DFT results

[PET-OMat-S (machine-learned potential)] CaSr2Sb2 (space group Cmc2_1): minimum optical phonon frequency ω_min at the Γ point (imaginary modes negative) = 55.02 1/cm, average κ_L at 300 K = 0.898 W/mK, lattice thermal conductivity (κ_xx + κ_yy + κ_zz)/3 at 300 K with one isotope per element = 0.902 W/mK
[PET-MAD-S 1.6 (machine-learned potential)] Rb2SeI6 (space group Fm-3m): bulk modulus B_0 = 11 GPa